First-principles data

HSE06 on r2SCAN geometries run on amorphous InGaZnO4 of low density (5.53 g/cm³), O atom (neighbours Ga at 1.84 Å (which has 4 O), Zn at 1.85 Å (4 O), Zn at 1.96 Å (4 O); H at 2.24 Å; 2.24 Å from the defect) at interstitial H (charge 0; as H on metal; nearest metals Zn at 1.7 Å, Zn at 1.7 Å, Ga at 3.0 Å, Zn at 3.3 Å and In at 3.4 Å) (remark: a learned potential made the glass; the structure isn't a minimum in HSE06; this form is never the stable one in HSE06) finished: isotropic ¹⁷O hyperfine coupling = -62.0 MHz, principal ¹⁷O hyperfine value (smallest in size) = -37.0 MHz, principal ¹⁷O hyperfine value (middle in size) = -38.0 MHz, principal ¹⁷O hyperfine value (largest in size) = -112 MHz
r2SCAN+rVV10 run on β-Si3N4(0001) (6.0 NH2/nm², 6.0 NH/nm²), surface N atom (bonded to 2 H and Si, and to Hf of the adsorbate; donating an H bond to N; 0.1 Å above the adsorbate-free surface's top heavy atom; one of 3 alike) beside the adsorbed product of the step N-H* + Hf(OMe)4 → N-Hf(OMe)3* + MeOH, adsorbate coverage of 0.67 per nm² (remark: the product may have lower forms) finished: bond length N-H = 1.01 Å, bond length N-Si = 1.74 Å, bond length N-Hf (to the adsorbate) = 2.54 Å, hydrogen-bond length from H to its acceptor (donated to N) = 2.31 Å
ωB97X-D3(BJ) run on gaseous GaCl2(OH)⁺, doublet, cation of: dichloro(hydroxo)gallium finished: Hirshfeld charge on the Ga atom = 0.76 e, least positive Hirshfeld charge on one Cl atom = 0.01 e, most positive Hirshfeld charge on one Cl atom = 0.09 e, Hirshfeld charge on the hydroxo ligand = 0.14 e, Hirshfeld spin population on the Ga atom = 0.00, lowest Hirshfeld spin population on one Cl atom = 0.00
CCSD(T)//ωB97X-D3(BJ) run on gas-phase electron–IrOCl2 collision process yielding the IrCl2⁺ fragment ion, a neutral O atom and 2 free electrons (remark: not checked against measurements; some of this molecule's thresholds have a large triples correction) finished: thermochemical threshold energy at 0 K = 14.28 eV
r2SCAN+rVV10 run on trivalent carbon defect bonded to three silicon atoms near the interface of SiO2 on the polar faces of 4H-SiC, 0.8 Å into the 4H-SiC from interface 2, the C face, (000-1), of 4H-SiC against SiO2, total charge 0, reaction: C• + H2 → C-H + H (remark: one path at one site in one model; the H2 is bound to the site; the released atom ends up bonded, not free; the same calculation in HSE06 missed its lab check) finished: reverse barrier = 0.90 eV
a collision-limit estimate on ωB97M(2)//PBE0-D3(BJ) with Lindemann falloff run on gas-phase reaction Hdmpd → dmpd + H, Hdmpd: 2,4-dimethyl-1,3-pentadiene, dmpd: 2,4-dimethylpentadienyl (remark: not checked against measurements) finished: log10 of an upper bound on the rate constant in s⁻¹ (300 °C, in 100 Pa of N2) = -16.3
harmonic transition-state theory on rev-vdW-DF2 run on dissociation of adsorbed MoO(OH)I2 into adsorbed MoO2I2 and H on Mo(110) (remark: this method missed its lab check on barriers) finished: log10 of the forward rate constant in s⁻¹ (200 °C) = 8.3, log10 of the forward rate constant in s⁻¹ (300 °C) = 9.1, log10 of the forward rate constant in s⁻¹ (400 °C) = 9.6, log10 of the backward rate constant in s⁻¹ (300 °C, per site at unit coverages) = -0.8
HSE06-D3(BJ)//r2SCAN+rVV10 run on amorphous SiO2 with 4.1 OH per nm², reaction [C2F3O2]* + Ru(tmm)(CO)3 → [C2F3O2]Ru(tmm)(CO)2* + CO (Ru(tmm)(CO)3 = tricarbonyl(trimethylenemethane)ruthenium) at a full inhibitor layer of CF3COOH (bound by CF3COOH + OH* → C2O2F3* + H2O; 3.4 per nm²), less one molecule per cell,, 1.45 nm² cell (remark: not checked against measurements; an unconfirmed saddle; one patch of a glass that a learned potential made; the slab has a lower form) finished: transition-state energy (relative to the separated reactants) = 1.23 eV, activation barrier (from the adsorbed state) = 1.82 eV
r2SCAN run on Σ13 (320)[001] symmetric tilt grain boundary in fluorite NiSi2 finished: radius of the largest interstitial hole, to the nearest nucleus = 2.45 Å
r2SCAN run on amorphous InGaZnO_x (In/Ga/Zn molar ratio 2/1/3), O atom (bonded to 2 In, 1 Ga and 1 Zn; 3.63 Å from the defect) at an O vacancy holding one H (charge -1; as H on metal; the missing O was bonded to 2 In and 2 Zn; nearest metals Zn at 1.9 Å, In at 1.9 Å, Zn at 2.3 Å, In at 2.6 Å and Zn at 3.7 Å) (remark: not checked against measurements; a learned potential made the glass; it may ionize in a larger cell; metals trap two of the electrons, and in HSE06 such forms are almost never as stable as charge +1; without the cell's charged background, about 0.2 eV higher per unit of positive charge; with the core hole its sign may differ) finished: initial-state O 1s binding-energy shift (relative to its element's mean in the defect-free film) = 0.01 eV, initial-state O 1s binding-energy shift (relative to the same atom without the defect) = -0.03 eV
RPBE ΔSCF on r2SCAN+rVV10 geometries run on (2×2)-O_hcp/Ru(0001) at θ_O = 0.25, Zr atom (bonded to 3 N and 5 C, and to O of the surface) of intact adsorbed ZrCp(NMe2)3, adsorbate coverage of 0.99 per nm² (remark: its lab check passed, but had no case like this; its calibration, in a metal, may not carry over; less sure for a transition metal in a compound) finished: core-level Zr 3d5/2 binding energy (from the Fermi level, calibrated to one measured line) = 180.47 eV
LDA on r2SCAN+rVV10 geometries run on bulk non-polar orthorhombic (Pbcn) HfO2 (remark: not checked against measurements) finished: energy relative to the bulk monoclinic (P21/c) phase = 184.9 meV per cation
r2SCAN with semicore states run on amorphous InGaZnO_x (In/Ga/Zn molar ratio 5/1/3), In atom (bonded to 6 O at 2.06 to 2.61 Å), pristine, quenched model 3 (remark: such values missed their lab check, which had only other elements; a learned potential made the glass) finished: quadrupole coupling C_Q of ¹¹⁵In = -289 MHz
RPBE//PBE0-D3(BJ) run on gas-phase reaction Zn(C2H5)(dmap) → ZnH(C2H5) + CH3N(CH3)CH2C(CH3)O, dmap: 1-dimethylamino-2-propoxide (remark: the same calculation in ωB97M-V missed its lab check on main-group barriers) finished: activation enthalpy at 298 K (one step) = 125.5 kJ/mol
PW6B95-D3(BJ)//ωB97X-D3(BJ) run on gas-phase ligand exchange Ti(N(CH3)2)4 + AlH(CH3)2 → TiH(N(CH3)2)3 + Al(N(CH3)2)(CH3)2 (remark: not checked against measurements) finished: reaction enthalpy at 298 K = -1.6 kJ/mol
r2SCAN run on cubic CaF2 [Fm-3m, No. 225], fluorite structure, uniaxial tension along [100], all other stress components relaxed finished: transverse strain (along [010], at 1% tensile strain) = -0.2 %, transverse strain (along [010], at 2.5% tensile strain) = -0.5 %, transverse strain (along [010], at 5% tensile strain) = -1.0 %, transverse strain (along [010], at 7.5% tensile strain) = -1.4 %, transverse strain (along [010], at 10% tensile strain) = -1.8 %
DLPNO-CCSD(T)/CBS//B3LYP-D4 plus ωB97M-V/SMD solvation run on Si–Si bond scission by OH⁻ in water for the silicon model cluster SiF3–SiH3, with 3 extra explicit water molecules and 1 M etchant, via an associative route (remark: this method missed its lab check) finished: Gibbs energy of the reactant complex relative to the separated reactants (25 °C) = 44.5 kJ/mol, Gibbs energy of the first intermediate relative to the separated reactants (adduct, 25 °C) = 26.8 kJ/mol, Gibbs energy of the second intermediate relative to the separated reactants (adduct, 25 °C) = -65.8 kJ/mol, Gibbs energy of the third transition state relative to the separated reactants (Si-Si breaks, 25 °C) = 10.2 kJ/mol, Gibbs energy of the third intermediate relative to the separated reactants (with the bond broken and a new group on the center, 25 °C) = -11.6 kJ/mol, Gibbs energy of the fourth transition state relative to the separated reactants (2 H transfers, 25 °C) = -7.0 kJ/mol
PBE0-D3(BJ)//ωB97X-D3(BJ) run on gas-phase ion-pair formation e⁻ + SeH(vinyl) → SeH⁻ + C2H3⁺ + e⁻ (remark: not checked against measurements) finished: thermochemical threshold energy at 0 K = 9.71 eV
LDA run on Lu,Nb-codoped polar orthorhombic ZrO2 (Pca2₁) with 6.25% Lu and 6.25% Nb on the cation sites, zero pressure, one Zr28Lu2Nb2O64 SQS (remark: not checked against measurements) finished: mean optical permittivity = 5.56
rev-vdW-DF2//r2SCAN+rVV10 run on solid YF3 [Pnma], etch reaction YF3(s) + HCl(g) → YF2Cl(g) + HF(g) (remark: only r2SCAN+rVV10 has a lab check's verdict) finished: overall reaction energy per atom removed = 4.19 eV
DD-RSH-CAM run on A-type La2O3, carbon dopant on an oxygen site, 1a site, nearest neighbours 6 La + 6 O, d_avg = 2.94 Å (remark: r2SCAN misplaces the host's 4f levels; the host's gap may be too wide) finished: transition level above valence band (-1/-2) = 4.39 eV, transition level below conduction band (-1/-2) = 1.89 eV
r2SCAN run on amorphous InGaZnO_x (In/Ga/Zn molar ratio 2/1/2), Zn atom (bonded to 4 O; 3.98 Å from the defect) at an O vacancy holding two H (charge +2; as one H on metal and a hydroxyl; the missing O was bonded to 3 In and 1 Ga; nearest metals Ga at 1.8 Å, In at 2.3 Å, In at 2.5 Å, In at 2.5 Å and Ga at 3.6 Å) (remark: not checked against measurements; a learned potential made the glass; without the cell's charged background, about 0.2 eV higher per unit of positive charge; with the core hole its sign may differ) finished: initial-state Zn 1s binding-energy shift (relative to its element's mean in the defect-free film) = 0.24 eV, initial-state Zn 1s binding-energy shift (relative to the same atom without the defect) = 0.14 eV
rev-vdW-DF2//r2SCAN+rVV10 run on bare Cu(111), reaction HfCp(NMe2)3 → Hf(C5H5)(NMe2)2* + NMe2* (HfCp(NMe2)3 = (cyclopentadienyl)tris(dimethylamido)hafnium) at a full inhibitor layer of hexanethiol (bound by HexSH → C6H13S* + ½ H2; 6.1 per nm²), 1.48 nm² cell (remark: not checked against measurements; a surface atom is drawn up, over an unknown barrier; from a constrained structure, not a true saddle; its electronic state is in doubt) finished: transition-state energy (relative to the separated reactants) = 3.48 eV, activation barrier (from the adsorbed state) = 3.90 eV, shift of the transition-state energy by the inhibitor (inhibited less uninhibited surface, each at its best site) = 3.68 eV
HSE06 ΔSCF on r2SCAN+rVV10 geometries run on 2×1-reconstructed Si(100) slab with both atoms of every dimer singly H-terminated, C atom (in C11H21O2; bonded to 4 C; one of 2 alike) of reacted 2,2,6,6-tetramethyl-3,5-heptanedione (enol) (turned into C11H21O2 (with H from the slab, on Si)), adsorbate coverage of 0.42 per nm² (remark: not checked against measurements; other products may be lower) finished: core-level C 1s binding-energy shift (relative to C bonded to 4 C in gaseous Hthd, 1.53, 1.53, 1.54 and 1.54 Å from its heavy neighbours) = -1.25 eV